Calculated properties

monoclinic Ba<sub>3</sub>SrBe<sub>2</sub>As<sub>4</sub> (space group Cm); DFT (r2SCAN); mean separation ⟨d⟩ between strontium and its 8 closest neighbors: 3.307 Å; mean separation ⟨d⟩ between barium and its 8 closest neighbors: 3.365 Å
SrCa3Se8 (space group P2); hybrid DFT (HSE06); mean separation ⟨d⟩ between strontium and its 8 closest neighbors: 3.166 Å; mean separation ⟨d⟩ between calcium and its 8 closest neighbors: 3.083 Å